According to GGA-PBEsol, the band of the O-H stretch of OH bonded to Si (one mode per cell) at the reacting site after the step O-H* + (O)2Hf(C5H5)(NMe2)* → (O)3Hf(C5H5)* + HNMe2 (earlier: HfCp(NMe2)3 binds at O-H and loses NMe2 as HNMe2, then the grafted group loses NMe2 as HNMe2 to another O-H) on amorphous SiO2 with 4.1 OH per nm² (1.5 nm² cell) (remark: one small patch, and a learned potential made the glass; the product may have lower forms) has an average length of the stretching bonds of 0.972 Å.